- Zr5Pd9P7 (Amm2), r2SCAN structure, axes a < c < b: LAK + Boltzmann transport with a constant mean free path (remark: the same calculation in r2SCAN missed its lab check; a component's sign depends on the scattering that is assumed) ordinary Hall coefficient R0 at 295 K in a weak field parallel to a (negative for electron-like carriers) 3.22 ×10⁻¹⁰ m³/C, ordinary Hall effect (OHE) coefficient in a weak b-axis magnetic field at 295 K (negative for electrons) -1.85 ×10⁻¹⁰ m³/C, RH (ordinary, B → 0, B ∥ c, T = 295 K, negative if electron-like) 38.4 ×10⁻¹⁰ m³/C, directional mean of the ordinary Hall coefficient for ωcτ ≪ 1 at 295 K (RH < 0 for electrons) 13.2 ×10⁻¹⁰ m³/C
- AuTe₂Cl (Cmcm), r2SCAN structure, axes a < c < b: r2SCAN + Boltzmann transport with a constant relaxation time (remark: this method missed its lab check on Hall coefficients for a constant mean free path; without dispersion, so weakly bound layers or chains may lie too far apart; its Fermi surface is small, so slight doping could change this greatly; a component's sign depends on the scattering that is assumed; so anisotropic that a polycrystal's value can lie far from the mean; numerically unsure, as it hardly conducts in one direction) ordinary Hall coefficient R0 at 295 K in a weak field parallel to a (negative for electron-like carriers) -334 ×10⁻¹⁰ m³/C, ordinary Hall effect (OHE) coefficient in a weak b-axis magnetic field at 295 K (negative for electrons) 222 ×10⁻¹⁰ m³/C, RH (ordinary, B → 0, B ∥ c, T = 295 K, negative if electron-like) 40.7 ×10⁻¹⁰ m³/C, directional mean of the ordinary Hall coefficient for ωcτ ≪ 1 at 295 K (RH < 0 for electrons) -23.7 ×10⁻¹⁰ m³/C
- Lu₂Ir₃Si₅ (Ibam), r2SCAN structure, axes c < a < b: PBEsol + Boltzmann transport with a constant mean free path (remark: the same calculation in r2SCAN missed its lab check) ordinary Hall coefficient R0 at 295 K in a weak field parallel to a (negative for electron-like carriers) 8.73 ×10⁻¹⁰ m³/C, ordinary Hall effect (OHE) coefficient in a weak b-axis magnetic field at 295 K (negative for electrons) -0.447 ×10⁻¹⁰ m³/C, RH (ordinary, B → 0, B ∥ c, T = 295 K, negative if electron-like) 3.91 ×10⁻¹⁰ m³/C, directional mean of the ordinary Hall coefficient for ωcτ ≪ 1 at 295 K (RH < 0 for electrons) 4.06 ×10⁻¹⁰ m³/C
- ZrOsSi (Pnma), r2SCAN structure, axes b < a < c: r2SCAN with spin–orbit coupling + Boltzmann transport with a constant relaxation time (remark: the same calculation in r2SCAN missed its lab check on Hall coefficients for a constant mean free path; it has a gap, or nearly one, in some functional, so may be no metal; a component's sign depends on the scattering that is assumed) ordinary Hall coefficient R0 at 295 K in a weak field parallel to a (negative for electron-like carriers) 83.9 ×10⁻¹⁰ m³/C, ordinary Hall effect (OHE) coefficient in a weak b-axis magnetic field at 295 K (negative for electrons) 104 ×10⁻¹⁰ m³/C, RH (ordinary, B → 0, B ∥ c, T = 295 K, negative if electron-like) 26.5 ×10⁻¹⁰ m³/C, directional mean of the ordinary Hall coefficient for ωcτ ≪ 1 at 295 K (RH < 0 for electrons) 71.5 ×10⁻¹⁰ m³/C